First-principles data

Compound & Space group & System & Theory & Remark & Result \\
\hline
CuNi2O4 & #227 & (100) facet, sites: 1 & RPA, on RPBE's structures & - & hydrogen adsorption energy in the random phase approximation -1.30 eV; adsorption energy of OOH in the random phase approximation 3.70 eV; E_ads(H) − E_ads(OOH) (RPA) -4.99 eV \\
Y3HgTe2 & Immm & (103) surface, sites: 1 & RPA, on RPBE's structures & - & hydrogen adsorption energy in the random phase approximation -0.24 eV \\
Nb2Ni3Ga & #194 & (0001) facet, sites: 1 & RPA, on RPBE's structures & - & hydrogen adsorption energy in the random phase approximation -0.58 eV \\
Rh3AuZn4 & #47 & (001) facet & RPA, on RPBE's structures & - & hydrogen adsorption energy in the random phase approximation -0.58 eV; adsorption energy of CO in the random phase approximation -1.63 eV; E_ads(H) − E_ads(CO) (RPA) 1.05 eV \\
Ca2Pd6Sb & R-3m & (0001) surface, sites: 1 & RPA, on RPBE's structures & - & hydrogen adsorption energy in the random phase approximation -0.66 eV \\
NbCoRu & #107 & (110) facet, sites: 1 & RPA, on RPBE's structures & - & hydrogen adsorption energy in the random phase approximation -0.69 eV \\
rock-salt HfN & Fm-3m & (100) surface, sites: 1 & RPA, on RPBE's structures & - & hydrogen adsorption energy in the random phase approximation -0.51 eV \\
LaPd2Ge & #62 & (100) facet, sites: 2 & RPA, on RPBE's structures & - & hydrogen adsorption energy in the random phase approximation -0.21 eV \\
Pd5Cu2Sb & #139 & (001) facet & RPA, on RPBE's structures & - & hydrogen adsorption energy in the random phase approximation -0.56 eV; adsorption energy of CO in the random phase approximation -1.45 eV; E_ads(H) − E_ads(CO) (RPA) 0.90 eV \\
TaWMo & #42 & (001) facet, sites: 1 & RPA, on RPBE's structures & - & hydrogen adsorption energy in the random phase approximation -0.92 eV; nitrogen adsorption energy in the random phase approximation -1.97 eV; ΔΔE_ads(H − N) at the RPA level 1.05 eV \\
Sr3Ni2In3 & #12 & (100) facet, sites: 1 & RPA, on RPBE's structures & - & hydrogen adsorption energy in the random phase approximation -0.37 eV; oxygen adsorption energy in the random phase approximation -1.38 eV; ΔΔE_ads(H − O) at the RPA level 1.00 eV \\
WAlB (tungsten aluminium boride) & #63 & (010) facet, sites: 1 & RPA, on RPBE's structures & - & hydrogen adsorption energy in the random phase approximation -0.80 eV \\
Zr4C3O & #65 & (010) facet, sites: 1 & RPA, on RPBE's structures & - & hydrogen adsorption energy in the random phase approximation 0.06 eV \\
W (wolfram) & - & (110) facet, sites: 1 & RPA, on RPBE's structures & - & hydrogen adsorption energy in the random phase approximation -0.80 eV; adsorption energy of OH in the random phase approximation -1.11 eV; E_ads(H) − E_ads(OH) (RPA) 0.31 eV \\
SrIr2Ge2 & #139 & (001) facet & RPA, on RPBE's structures & - & hydrogen adsorption energy in the random phase approximation -0.03 eV \\
Pd4CuSb & Cmmm & (131) surface & RPA, on RPBE's structures & - & hydrogen adsorption energy in the random phase approximation -0.54 eV; adsorption energy of CO in the random phase approximation -1.22 eV; E_ads(H) − E_ads(CO) (RPA) 0.69 eV \\
MnPd3Cu4 & #71 & (001) facet & RPA, on RPBE's structures & - & hydrogen adsorption energy in the random phase approximation -0.47 eV \\
CaRuO4 & #60 & (010) facet & RPA, on RPBE's structures & - & hydrogen adsorption energy in the random phase approximation -0.92 eV \\
HfPd3 & #221 & (111) facet, sites: 2 & RPA, on RPBE's structures & - & hydrogen adsorption energy in the random phase approximation -0.69 eV; adsorption energy of CO in the random phase approximation -0.67 eV; E_ads(H) − E_ads(CO) (RPA) -0.03 eV \\
NdBi (neodymium monobismuthide) & #225 & (100) facet, sites: 1 & RPA, on RPBE's structures & - & hydrogen adsorption energy in the random phase approximation 0.74 eV \\
HfZr2C3 & #164 & (11-22) facet, sites: 1 & RPA, on RPBE's structures & - & hydrogen adsorption energy in the random phase approximation -1.60 eV \\
BaRu2Sb2 & #139 & (001) facet & RPA, on RPBE's structures & - & hydrogen adsorption energy in the random phase approximation 0.14 eV \\
ZrGeSb & #129 & (001) facet, sites: 1 & RPA, on RPBE's structures & - & hydrogen adsorption energy in the random phase approximation -0.04 eV; chlorine adsorption energy in the random phase approximation -0.58 eV; ΔΔE_ads(H − Cl) at the RPA level 0.54 eV \\
AgCu2PTe4 & #121 & (112) facet, sites: 1 & RPA, on RPBE's structures & relaxed again to a volume 9% larger than its try's & hydrogen adsorption energy in the random phase approximation -0.50 eV; chlorine adsorption energy in the random phase approximation -0.49 eV; ΔΔE_ads(H − Cl) at the RPA level -0.01 eV \\
ZrPd3 & Pm-3m & (111) surface, sites: 2 & RPA, on RPBE's structures & - & hydrogen adsorption energy in the random phase approximation -0.56 eV; adsorption energy of CO in the random phase approximation -0.68 eV; E_ads(H) − E_ads(CO) (RPA) 0.12 eV \\
Y2Co3Ru3B4 & #191 & (10-10) facet, sites: 1 & RPA, on RPBE's structures & - & hydrogen adsorption energy in the random phase approximation -1.06 eV \\
Ta2S & #57 & (001) facet, sites: 1 & RPA, on RPBE's structures & - & hydrogen adsorption energy in the random phase approximation -0.94 eV \\
B2 ScIr & Pm-3m & (110) surface & RPA, on RPBE's structures & - & hydrogen adsorption energy in the random phase approximation -1.00 eV \\
TmTi2Pd9 & P4/mmm & (001) surface & RPA, on RPBE's structures & - & hydrogen adsorption energy in the random phase approximation -0.53 eV \\
hcp Ru & P63/mmc & (0001) surface, sites: 1 & RPA, on RPBE's structures & - & hydrogen adsorption energy in the random phase approximation -0.64 eV; nitrogen adsorption energy in the random phase approximation -0.78 eV; ΔΔE_ads(H − N) at the RPA level 0.14 eV \\
HfZr2Bi3 & #63 & (001) facet, sites: 1 & RPA, on RPBE's structures & - & hydrogen adsorption energy in the random phase approximation -0.74 eV \\
Pd4AgGa & #12 & (11-2) facet & RPA, on RPBE's structures & - & hydrogen adsorption energy in the random phase approximation -0.26 eV; adsorption energy of CO in the random phase approximation -0.96 eV; E_ads(H) − E_ads(CO) (RPA) 0.70 eV \\